Calculated properties

compound & symmetry & theory & remark & result \\
\hline
Hg2 Si1 Te4 & I-42m & DFT-PBEsol & doubtful & static dielectric constant 17.7 \\
ordered GaSb$_{0.5}$P$_{0.5}$ & I-42d & DFT-r2SCAN & without LO-TO splitting & ω$_{max}$(Γ) 355 cm-1 \\